Formula  Functional  Remark  d(ad–Ni), shortest, most stable site [Å]  Vertical adatom height in the most favourable adsorption site, referenced to the clean surface's outermost atom [Å]  net atomic charge from Bader analysis at the most stable site [e]  Magnitude of the adatom's Hirshfeld magnetic moment (spin only) at the lowest-energy site [μB]
one Ti adatom on a bare (010)-oriented NiSi surface (Pnma cell with its shortest axis along b)  r²SCAN+rVV10  the adatom is metastable, as it's lower once it enters or rearranges the surface; probably depends on the cell's size; the thin slab distorts; the surface is metastable, as it has a lower form  2.42  0.92  1.28  0.69
individual copper adatom on a two-monolayer pseudomorphic nickel film on Ru(0001)  DFT (PBEsol)  the adatom is metastable, as it's lower once it enters or rearranges the surface; it's partly embedded in the top layer; the added element's arrangement is assumed  2.28  0.80  -0.03  0.03